Simulation summary

Within r2SCAN+U, a neutral O vacancy in MgMn2O4 in I41/amd (O-rich) is found to have a formation energy of 4.49 eV. A neutral niobium vacancy defect in Ca₇Ge₂N₉Nb in P2₁/m, no. 11 (in the niobium-rich limit) was studied in DFT (r2SCAN), where its formation energy equals 8.15 eV. Within DFT (r2SCAN), a neutral iron vacancy defect in FeHf₂Mn₃ in R3̄m, no. 166 (in the iron-rich limit) is found to have a formation energy of 2.18 eV. A neutral oxygen vacancy defect in tellurium(IV) oxide (TeO₂) in C2/c, no. 15 (in the oxygen-rich limit) was studied in r2SCAN+rVV10, where its formation energy equals 3.03 eV.